Compound	Case	Functional	Remark	Result
Hf-N cleavage by aqueous OH⁻ etchant on surface-oxidized Hf nitride (surface cluster model Hf(OH)3-NH2)	hydrolysis reaction, 3 additional explicit waters, etchant concentration 1 mol/L	LC-ωPBE-D3(BJ)/SMD//B3LYP-D4	this method missed its lab check; the metal has fewer neighbors than in many solids, so may react far more easily than its film; the metal may hold too few waters; ωB97M-V's barriers on metals are below measured ones	Gibbs free energy barrier at 25 °C (largest rise from the reactants or any preceding minimum) 49.5 kJ/mol; per-bond log10 TST rate (rate in s⁻¹) for 1 M etchant at T = 25 °C 4.1
the aqueous cleavage of the Zr-O bond of Zr(OH)3-OZr(OH)3 (a cluster model of ZrO2) by water (helped by NH3)	3 further explicit waters, etchant at 1 mol/L, hydrolysis	PBE0-D3(BJ)/SMD//B3LYP-D4	this method missed its lab check; rough, as its top isn't a saddle; the metal has fewer neighbors than in many solids, so may react far more easily than its film; the metal may hold too few waters; ωB97M-V's barriers on metals are below measured ones; forms with a further bridge, which can be much lower, were left out	Gibbs free energy barrier at 25 °C (largest rise from the reactants or any preceding minimum) 36.9 kJ/mol; per-bond log10 TST rate (rate in s⁻¹) for 1 M etchant at T = 25 °C 6.3
the aqueous cleavage of the Si-N bond of Si(OSi(OH)3)(OH)2-NHSiH3 (a cluster model of nitride with silica on it) by F⁻	3 further explicit waters, etchant at 1 mol/L, associative path	ωB97M-V/SMD//B3LYP-D4	this method missed its lab check; ωB97M-V's Si-N barriers are far below those from measured etch rates	Gibbs free energy barrier at 25 °C (largest rise from the reactants or any preceding minimum) 55.4 kJ/mol; per-bond log10 TST rate (rate in s⁻¹) for 1 M etchant at T = 25 °C 3.1; base-10 logarithm of the second-order rate constant per bond in L/(mol·s) from the Eyring equation at 25 °C and infinite dilution 3.1
B-O bond breaking by aqueous H3PO4 etchant in a B(OH)2-OSi(OH)3 cluster model of BSG (borosilicate glass)	plus 2 explicit H2O, etchant conc. 1 M, proceeding associatively	ωB97M-V/SMD//B3LYP-D4	this method missed its lab check	Gibbs free energy barrier at 25 °C (largest rise from the reactants or any preceding minimum) 54.2 kJ/mol; per-bond log10 TST rate (rate in s⁻¹) for 1 M etchant at T = 25 °C 3.3; base-10 logarithm of the second-order rate constant per bond in L/(mol·s) from the Eyring equation at 25 °C and infinite dilution 3.3
Si–O scission in Si(OH)3-OH by HF(aq)	plus 3 explicit H2O, etchant conc. 1 M, proceeding associatively	r²SCAN-D4/SMD//B3LYP-D4	this method missed its lab check	Gibbs free energy barrier at 25 °C (largest rise from the reactants or any preceding minimum) 57.3 kJ/mol; per-bond log10 TST rate (rate in s⁻¹) for 1 M etchant at T = 25 °C 2.8
the aqueous cleavage of the Si-H bond of Si(OSiH3)(SiH3)(OH)-H (a cluster model of silicon with oxygen) by water	3 further explicit waters, in pure water, an alternative to the lowest path found, associative path	ωB97M-V/C-PCM//B3LYP-D4	this method missed its lab check	Gibbs free energy barrier at 25 °C (largest rise from the reactants or any preceding minimum) 107.4 kJ/mol
aqueous cleavage of the Si-Br bond of Si(SiH3)3-Br (a cluster model of silicon after a halogen's etch) by water (helped by NH4⁺)	plus 3 explicit H2O, etchant conc. 1 M, proceeding associatively	ωB97M-V/SMD//B3LYP-D4	this method missed its lab check	Gibbs free energy barrier at 25 °C (largest rise from the reactants or any preceding minimum) 35.1 kJ/mol; per-bond log10 TST rate (rate in s⁻¹) for 1 M etchant at T = 25 °C 6.6; base-10 logarithm of the second-order rate constant per bond in L/(mol·s) from the Eyring equation at 25 °C and infinite dilution 6.6
the aqueous oxidation of the Si-Si bond of SiH-Si at a corner of a ten-atom cage cut from silicon and capped with H, as on a (111) face (a cluster model of silicon) by H2O2	3 further explicit waters, etchant at 1 mol/L, one-step oxidation	ωB97M-V/C-PCM//B3LYP-D4	this method missed its lab check	Gibbs free energy barrier at 25 °C (largest rise from the reactants or any preceding minimum) 130.4 kJ/mol; per-bond log10 TST rate (rate in s⁻¹) for 1 M etchant at T = 25 °C -10.1
the aqueous cleavage of the Si-Si bond of SiH(SiH3)(OH)-SiH3 (a cluster model of silicon) by H3PO4	3 further explicit waters, etchant at 1 mol/L, direct path with no adduct	ωB97M-V/C-PCM//B3LYP-D4	this method missed its lab check	Gibbs free energy barrier at 25 °C (largest rise from the reactants or any preceding minimum) 112.9 kJ/mol; per-bond log10 TST rate (rate in s⁻¹) for 1 M etchant at T = 25 °C -7.0
aqueous-phase Ge–Ge cleavage reaction of Ge(OH)3-GeH3 (a cluster model for Ge) with HF	3 additional explicit water molecules, 1 M etchant, associative pathway, not the lowest path found	ωB97M-V/C-PCM//B3LYP-D4	this method missed its lab check; ωB97M-V's barriers for Ge and SiGe are far above those from measured etch rates	Gibbs free energy barrier at 25 °C (largest rise from the reactants or any preceding minimum) 164.5 kJ/mol
Si-Si bond oxidation by H2O2 in water (silicon cluster model SiH2(OH)-SiF3)	stepwise oxidation mechanism, 3 additional explicit waters, etchant concentration 1 mol/L	r²SCAN-D4/SMD//B3LYP-D4	this method missed its lab check	Gibbs free energy barrier at 25 °C (largest rise from the reactants or any preceding minimum) 17.3 kJ/mol; per-bond log10 TST rate (rate in s⁻¹) for 1 M etchant at T = 25 °C 9.8
aqueous cleavage of the Al-N bond of [Al(OH)3-NH2]⁻ (a cluster model of AlN in an alkali) by H2O2 (keeping its O-O bond)	with 3 extra explicit water molecules and 1 M etchant, route where the new group first attaches to the metal	ωB97M-V/C-PCM//B3LYP-D4	this method missed its lab check; the metal has fewer neighbors than in many solids, so may react far more easily than its film; the metal may hold too few waters; ωB97M-V's barriers on metals are below measured ones	Gibbs free energy barrier at 25 °C (largest rise from the reactants or any preceding minimum) 43.1 kJ/mol; per-bond log10 TST rate (rate in s⁻¹) for 1 M etchant at T = 25 °C 5.2
H2O2-mediated oxidation of the Ge–Ge bond of GeH(GeH3)(SiH3)-GeH3 (a molecular model of SiGe) in water	oxidation in a single elementary step, 1 molar etchant, 3 more waters included explicitly	r²SCAN-D4/SMD//B3LYP-D4	this method missed its lab check; B3LYP-D4 and ωB97M-V disagree, so the saddle may be misplaced; ωB97M-V's barriers for Ge and SiGe are far above those from measured etch rates	Gibbs free energy barrier at 25 °C (largest rise from the reactants or any preceding minimum) 114.6 kJ/mol; per-bond log10 TST rate (rate in s⁻¹) for 1 M etchant at T = 25 °C -7.3
Si–N bond cleavage in Si(OH)3-NHCH3 (a cluster model of SiCN) by H3PO4 in aqueous solution	plus 3 explicit H2O, etchant conc. 1 M, proceeding associatively	ωB97M-V/SMD//B3LYP-D4	this method missed its lab check; ωB97M-V's Si-N barriers are far below those from measured etch rates	Gibbs free energy barrier at 25 °C (largest rise from the reactants or any preceding minimum) 29.5 kJ/mol; per-bond log10 TST rate (rate in s⁻¹) for 1 M etchant at T = 25 °C 7.6
Al–N bond cleavage in Al(OH)2(H2O)-NHAl(OH)2(H2O) (a cluster model of AlN) by HCl in aqueous solution	reactants plus 3 explicit H2O, preformed etchant complex conc. 1 M, incoming group attaches to the metal first	ωB97M-V/C-PCM//B3LYP-D4	this method missed its lab check; the metal has fewer neighbors than in many solids, so may react far more easily than its film; the metal may hold too few waters; ωB97M-V's barriers on metals are below measured ones; forms with a further bridge, which can be much lower, were left out	Gibbs free energy barrier at 25 °C (largest rise from the reactants or any preceding minimum) 42.3 kJ/mol; per-bond log10 TST rate (rate in s⁻¹) for 1 M preassociated etchant at T = 25 °C 5.4
Zr-N cleavage by aqueous OH⁻ etchant on surface-oxidized Zr nitride (surface cluster model Zr(OH)3-NH2)	hydrolysis reaction, 3 additional explicit waters, etchant concentration 1 mol/L	LC-ωPBE-D3(BJ)/SMD//B3LYP-D4	this method missed its lab check; the metal has fewer neighbors than in many solids, so may react far more easily than its film; the metal may hold too few waters; ωB97M-V's barriers on metals are below measured ones	Gibbs free energy barrier at 25 °C (largest rise from the reactants or any preceding minimum) 42.0 kJ/mol; per-bond log10 TST rate (rate in s⁻¹) for 1 M etchant at T = 25 °C 5.4
Si–O bond cleavage in SiF3-OSi(OH)2F (a cluster model of SiO2) by HF together with H3O⁺ in aqueous solution	3 additional explicit water molecules, 1 M preassociated etchant, alternative associative pathway, not the lowest path found	LC-ωPBE-D3(BJ)/SMD//B3LYP-D4	this method missed its lab check	Gibbs free energy barrier at 25 °C (largest rise from the reactants or any preceding minimum) 49.1 kJ/mol
the aqueous cleavage of the Si-C bond of Si(OH)3-CH2CH2SiH3 (a cluster model of SiC or SiCO) by HF	3 further explicit waters, etchant at 1 mol/L, a second alternative to the lowest path found, dissociative path	PBE0-D3(BJ)/SMD//B3LYP-D4	this method missed its lab check	Gibbs free energy barrier at 25 °C (largest rise from the reactants or any preceding minimum) 172.6 kJ/mol
Si–Cl cleavage through HF-assisted water attack on SiCl(OH)2-Cl in aqueous solution	plus 3 explicit H2O, etchant conc. 1 M, proceeding associatively	ωB97M-V/C-PCM//B3LYP-D4	this method missed its lab check	Gibbs free energy barrier at 25 °C (largest rise from the reactants or any preceding minimum) 47.7 kJ/mol; per-bond log10 TST rate (rate in s⁻¹) for 1 M etchant at T = 25 °C 4.4
Ga–Sb bond cleavage in Ga(OH)2(H2O)-SbH2 (a cluster model of GaSb) by HF in aqueous solution	with 3 extra explicit water molecules and 1 M etchant, route where the new group first attaches to the metal	PBE0-D3(BJ)/SMD//B3LYP-D4	this method missed its lab check; the metal has fewer neighbors than in many solids, so may react far more easily than its film; the metal may hold too few waters; ωB97M-V's barriers on metals are below measured ones	Gibbs free energy barrier at 25 °C (largest rise from the reactants or any preceding minimum) 106.8 kJ/mol; per-bond log10 TST rate (rate in s⁻¹) for 1 M etchant at T = 25 °C -5.9
aqueous cleavage of the Si-N bond of SiF3-N(SiH3)2 (a cluster model of silicon nitride) by NH2OH (by its O)	plus 3 explicit H2O, etchant conc. 1 M, proceeding associatively	LC-ωPBE-D3(BJ)/SMD//B3LYP-D4	this method missed its lab check; ωB97M-V's Si-N barriers are far below those from measured etch rates	Gibbs free energy barrier at 25 °C (largest rise from the reactants or any preceding minimum) 58.4 kJ/mol; per-bond log10 TST rate (rate in s⁻¹) for 1 M etchant at T = 25 °C 2.6
aqueous cleavage of the Si-O bond of Si(OH)2-O in the ring Si(OH)2O(SiH2O)3 (a cluster model of SiO2) by HF2⁻	plus 3 explicit H2O, etchant conc. 1 M, proceeding associatively	ωB97M-V/SMD//B3LYP-D4	this method missed its lab check	Gibbs free energy barrier at 25 °C (largest rise from the reactants or any preceding minimum) 38.6 kJ/mol; per-bond log10 TST rate (rate in s⁻¹) for 1 M etchant at T = 25 °C 6.0; base-10 logarithm of the second-order rate constant per bond in L/(mol·s) from the Eyring equation at 25 °C and infinite dilution 6.0
SiH-NH + F⁻ reaction (aq, Si–N cleavage, corner site of the Si4(NH)6 cage model of silicon nitride, other corners bearing H)	plus 3 explicit H2O, etchant conc. 1 M, proceeding associatively	ωB97M-V/SMD//B3LYP-D4	this method missed its lab check; ωB97M-V's Si-N barriers are far below those from measured etch rates	Gibbs free energy barrier at 25 °C (largest rise from the reactants or any preceding minimum) 53.1 kJ/mol; per-bond log10 TST rate (rate in s⁻¹) for 1 M etchant at T = 25 °C 3.5; base-10 logarithm of the second-order rate constant per bond in L/(mol·s) from the Eyring equation at 25 °C and infinite dilution 3.5
the aqueous cleavage of the Ge-O bond of Ge(OH)3-OSi(OH)3 (a cluster model of SiGe's oxide) by OH⁻	3 further explicit waters, etchant at 1 mol/L, associative path	LC-ωPBE-D3(BJ)/SMD//B3LYP-D4	this method missed its lab check	Gibbs free energy barrier at 25 °C (largest rise from the reactants or any preceding minimum) 31.4 kJ/mol; per-bond log10 TST rate (rate in s⁻¹) for 1 M etchant at T = 25 °C 7.3